DFT results

Within r2SCAN+rVV10, PdS2O6F2 (space group No. 147) is found to have a mean Bader atomic volume of palladium of 14.3 Å³, a mean Bader atomic volume of sulfur of 3.7 Å³, a mean Bader atomic volume of oxygen of 15.1 Å³ and a mean Bader atomic volume of fluorine of 14.8 Å³.